compound	case	theory	remark	result
the reaction Mo(CH2CHCH2)Cp(CO)2* → MoCp(CO)2* + CH2CHCH2* on Mo(321)	-	harmonic transition-state theory on RPBE//rev-vdW-DF2	the barrier may be far too high, as the path may not begin at the reactant's lowest pose; no saddle was found on the path	base-10 logarithm of the forward reaction rate constant in s⁻¹ at 200 °C 9.7; base-10 logarithm of the forward reaction rate constant in s⁻¹ at 300 °C 10.5; base-10 logarithm of the forward reaction rate constant in s⁻¹ at 400 °C 11.0; log10(k_rev/s⁻¹) at 300 °C, per site at unit coverages -4.8; common logarithm of the reaction probability per molecule striking the surface from the gas at 300 °C 0.0
the reaction AlHI* → AlH* + I* on Al-terminated γ-TiAl(110)	-	harmonic transition-state theory on r2SCAN+rVV10//rev-vdW-DF2	the same calculation in rev-vdW-DF2 missed its lab check on barriers; the slab's lower magnetic state isn't used	base-10 logarithm of the forward reaction rate constant in s⁻¹ at 200 °C 10.8; base-10 logarithm of the forward reaction rate constant in s⁻¹ at 300 °C 11.1; base-10 logarithm of the forward reaction rate constant in s⁻¹ at 400 °C 11.4; log10(k_rev/s⁻¹) at 300 °C, per site at unit coverages 11.6
N₂(ads) → 2 N(ads) on Ru(0001) with 11.8 preadsorbed O atoms per nm²	slab area 1.02 × 10⁻¹⁴ cm² per cell	harmonic transition-state theory on RPBE//rev-vdW-DF2	the reactant is unbound in this method, so this means little	base-10 logarithm of the forward reaction rate constant in s⁻¹ at 200 °C -24.5; base-10 logarithm of the forward reaction rate constant in s⁻¹ at 300 °C -18.2; base-10 logarithm of the forward reaction rate constant in s⁻¹ at 400 °C -13.8
the reaction Rh(CH2CHCH2)2* + H* → Rh(CH2CHCH2)* + CH3CHCH2* on Rh(211)	-	harmonic transition-state theory on r2SCAN+rVV10//rev-vdW-DF2	the same calculation in rev-vdW-DF2 missed its lab check on barriers; the saddle is only one stage's, and another may be higher; DFT didn't follow the whole path; an earlier saddle may be higher; the slab's lower magnetic state isn't used	log10 k_fwd (s⁻¹ per site, unit coverages) at 200 °C 4.4; log10 k_fwd (s⁻¹ per site, unit coverages) at 300 °C 6.0; log10 k_fwd (s⁻¹ per site, unit coverages) at 400 °C 7.1; log10(k_rev/s⁻¹) at 300 °C, per site at unit coverages 5.9
the reaction Si(CH3)2(CHCH2)* → Si(CH3)2* + CH2CH* on Cu(111)	-	harmonic transition-state theory on RPBE//rev-vdW-DF2	-	base-10 logarithm of the forward reaction rate constant in s⁻¹ at 200 °C 3.9; base-10 logarithm of the forward reaction rate constant in s⁻¹ at 300 °C 5.5; base-10 logarithm of the forward reaction rate constant in s⁻¹ at 400 °C 6.7; log10(k_rev/s⁻¹) at 300 °C, per site at unit coverages 11.9
reaction C2H6* → 2 CH3* on Al-terminated θ-CuAl2(001)	-	harmonic transition-state theory on rev-vdW-DF2	this method missed its lab check on barriers	base-10 logarithm of the forward reaction rate constant in s⁻¹ at 200 °C -16.2; base-10 logarithm of the forward reaction rate constant in s⁻¹ at 300 °C -11.2; base-10 logarithm of the forward reaction rate constant in s⁻¹ at 400 °C -7.8; log10(k_rev/s⁻¹) at 300 °C, per site at unit coverages -13.1; common logarithm of the reaction probability per molecule striking the surface from the gas at 300 °C -23.2
CH₂NC(CH₃)NC* → CHNC(CH₃)NC* + H* on Ir(111)	-	harmonic transition-state theory on rev-vdW-DF2	this method missed its lab check on barriers	base-10 logarithm of the forward reaction rate constant in s⁻¹ at 200 °C 9.3; base-10 logarithm of the forward reaction rate constant in s⁻¹ at 300 °C 10.0; base-10 logarithm of the forward reaction rate constant in s⁻¹ at 400 °C 10.5; log10(k_rev/s⁻¹) at 300 °C, per site at unit coverages 7.3
CHNH₂* → CNH₂* + H* on N/Ti-terminated TiN(100)	-	harmonic transition-state theory on r2SCAN+rVV10//rev-vdW-DF2	the same calculation in rev-vdW-DF2 missed its lab check on barriers	base-10 logarithm of the forward reaction rate constant in s⁻¹ at 200 °C 0.8; base-10 logarithm of the forward reaction rate constant in s⁻¹ at 300 °C 3.0; base-10 logarithm of the forward reaction rate constant in s⁻¹ at 400 °C 4.7; log10(k_rev/s⁻¹) at 300 °C, per site at unit coverages 11.9
the reaction CH3CCH3* → CH3CCH2* + H* on Si-terminated NiSi2(111)	-	harmonic transition-state theory on r2SCAN+rVV10//rev-vdW-DF2	the same calculation in rev-vdW-DF2 missed its lab check on barriers	base-10 logarithm of the forward reaction rate constant in s⁻¹ at 200 °C 10.8; base-10 logarithm of the forward reaction rate constant in s⁻¹ at 300 °C 11.2; base-10 logarithm of the forward reaction rate constant in s⁻¹ at 400 °C 11.6; log10(k_rev/s⁻¹) at 300 °C, per site at unit coverages 6.2
formation of MoNCl₃* and H* from Mo(NH)Cl₃* on the Mo/N-terminated β-Mo₂N(001) slab	-	harmonic transition-state theory on optB88-vdW//rev-vdW-DF2	the same calculation in rev-vdW-DF2 missed its lab check on barriers; the program warned about an electronic state	base-10 logarithm of the forward reaction rate constant in s⁻¹ at 200 °C 3.0; base-10 logarithm of the forward reaction rate constant in s⁻¹ at 300 °C 4.8; base-10 logarithm of the forward reaction rate constant in s⁻¹ at 400 °C 6.0
the reaction CH2C* → CHC* + H* on Si-terminated C49-TiSi2(021) (axes a < c < b)	-	harmonic transition-state theory on optB88-vdW//rev-vdW-DF2	the same calculation in rev-vdW-DF2 missed its lab check on barriers	base-10 logarithm of the forward reaction rate constant in s⁻¹ at 200 °C 5.6; base-10 logarithm of the forward reaction rate constant in s⁻¹ at 300 °C 6.9; base-10 logarithm of the forward reaction rate constant in s⁻¹ at 400 °C 7.8; log10(k_rev/s⁻¹) at 300 °C, per site at unit coverages 6.3
SiO* → O* + Si* on Si-terminated PtSi(011) (b < a < c setting)	-	harmonic transition-state theory on rev-vdW-DF2	this method missed its lab check on barriers	base-10 logarithm of the forward reaction rate constant in s⁻¹ at 200 °C 1.1; base-10 logarithm of the forward reaction rate constant in s⁻¹ at 300 °C 3.2; base-10 logarithm of the forward reaction rate constant in s⁻¹ at 400 °C 4.7; common logarithm of the reaction probability per molecule striking the surface from the gas at 300 °C 0.0
SiBrCl₂* → SiBrCl* + Cl* on the Si-terminated TaSi₂(101̄2) surface	-	harmonic transition-state theory on optB88-vdW//rev-vdW-DF2	the same calculation in rev-vdW-DF2 missed its lab check on barriers	base-10 logarithm of the forward reaction rate constant in s⁻¹ at 200 °C 11.1; base-10 logarithm of the forward reaction rate constant in s⁻¹ at 300 °C 11.4; base-10 logarithm of the forward reaction rate constant in s⁻¹ at 400 °C 11.5; log10(k_rev/s⁻¹) at 300 °C, per site at unit coverages 10.1
reaction Rh(Cp)* → Rh* + (Cp)* on Al/Rh-terminated RhAl(110)	-	harmonic transition-state theory on r2SCAN+rVV10//rev-vdW-DF2	the same calculation in rev-vdW-DF2 missed its lab check on barriers; a much lower path may exist; DFT didn't follow the whole path	base-10 logarithm of the forward reaction rate constant in s⁻¹ at 200 °C -7.8; base-10 logarithm of the forward reaction rate constant in s⁻¹ at 300 °C -4.2; base-10 logarithm of the forward reaction rate constant in s⁻¹ at 400 °C -1.7; log10(k_rev/s⁻¹) at 300 °C, per site at unit coverages 3.8
formation of SiClN(C(CH₃)(NCH(CH₃)₂))(CH(CH₃)₂)* and Cl* from SiCl₂N(C(CH₃)(NCH(CH₃)₂))(CH(CH₃)₂)* on the CoSi₂(111) surface terminated by Si atoms	-	harmonic transition-state theory on r2SCAN+rVV10//rev-vdW-DF2	the same calculation in rev-vdW-DF2 missed its lab check on barriers	base-10 logarithm of the forward reaction rate constant in s⁻¹ at 200 °C 7.9; base-10 logarithm of the forward reaction rate constant in s⁻¹ at 300 °C 8.9; base-10 logarithm of the forward reaction rate constant in s⁻¹ at 400 °C 9.6; log10(k_rev/s⁻¹) at 300 °C, per site at unit coverages 7.0
the reaction RuHCl3* + H* → RuCl3* + H2* on Al-terminated RuAl(100)	-	harmonic transition-state theory on rev-vdW-DF2	this method missed its lab check on barriers; a stray imaginary mode, so a lower structure may lie near; a lower minimum lies just before the saddle; no saddle was found on the path	log10 k_fwd (s⁻¹ per site, unit coverages) at 200 °C 5.0; log10 k_fwd (s⁻¹ per site, unit coverages) at 300 °C 7.3; log10 k_fwd (s⁻¹ per site, unit coverages) at 400 °C 8.9